Simulation summary

According to HSE06, an Al vacancy near the interface of pseudomorphic Al$_{0.25}$Ga$_{0.75}$N on GaN(0001) (interface 2: N-polar GaN(000-1) in contact with Al$_{0.25}$Ga$_{0.75}$N, site 6.1 Å into Al$_{0.25}$Ga$_{0.75}$N with 4 N neighbours) (remark: one site in one model; this method missed its lab check) has a thermodynamic charge transition level ε(-1/-2) referenced to the Al$_{0.25}$Ga$_{0.75}$N valence band maximum of 2.01 eV and a distance below the Al$_{0.25}$Ga$_{0.75}$N CBM of the Fermi level at which charge states -1 and -2 have equal formation energy of 1.70 eV.
At the LDA level, antipolar orthorhombic Pbca ZrO$_{2}$ with a thulium cation fraction of 6.25% and a compensating oxygen-vacancy concentration of 1.56% of O sites (zero pressure, one Zr$_{30}$Tm$_{2}$O$_{63}$ SQS) (remark: not checked against measurements; 4f levels left out) shows a calculated bandgap (counting any defect levels) of 3.38 eV.